According to HSE06 + SOC, electrons in pyrite-type PtSb2 in Pa-3 has a Seebeck coefficient S at T = 600 K and doping concentration 1e+18 cm⁻³ of 107 uV/K, a Seebeck coefficient S at T = 600 K and doping concentration 1e+19 cm⁻³ of 47 uV/K, a Seebeck coefficient S at T = 600 K and doping concentration 1e+20 cm⁻³ of -169 uV/K and a Seebeck coefficient S at T = 600 K and doping concentration 1e+21 cm⁻³ of -74 uV/K.